When P4/nmm BaHCl(001) on P4/nmm LaOF(001) is calculated with r²SCAN+rVV10, the work of separation is 0.889 J m⁻², the closest atomic contact across the interface is 2.55 Å and the interface dipole potential step ΔV is -0.744 eV.

When I-42d CdSnP2(101) on I-42d CdGeAs2(101), fit 2 is calculated with r²SCAN+rVV10, the work of separation is 1.55 J m⁻², the closest atomic contact across the interface is 2.33 Å and the interface dipole potential step ΔV is 0.0206 eV.

We ran r²SCAN+rVV10 on Fm-3m KCl(110) on R-3m RbLaSe2(10-14) and found that its work of separation is 0.365 J m⁻², its closest atomic contact across the interface is 3.00 Å and its interface dipole potential step ΔV is -0.247 eV.

We ran r²SCAN+rVV10 on Fm-3m Au(100) on R3m CsGeI3(11-20) (remark: this method failed a lab check: work of separation) and found that its work of separation is 0.491 J m⁻².

We ran r²SCAN+rVV10 on Pm-3m Ca3PN(110) on R-3c AlF3(10-14) and found that its work of separation is 1.06 J m⁻², its closest atomic contact across the interface is 2.26 Å and its interface dipole potential step ΔV is -3.52 eV.

We ran r²SCAN+rVV10 on Pnma PbBr2(001) on F-43m GaAs(111)B and found that its work of separation is 0.258 J m⁻², its closest atomic contact across the interface is 2.39 Å and its interface dipole potential step ΔV is -0.0405 eV.

We ran r²SCAN+rVV10 on Pm-3n Mo3Si(111) on P-3m1 CaZn2P2(0001) (remark: this method failed a lab check: work of separation) and found that its work of separation is 3.18 J m⁻².

We ran r²SCAN+rVV10 on Fm-3m SrSe(100) on F-43m ZrCoBi(110), coincidence cell 2 and found that its work of separation is 0.785 J m⁻², its closest atomic contact across the interface is 2.58 Å and its interface dipole potential step ΔV is -1.34 eV.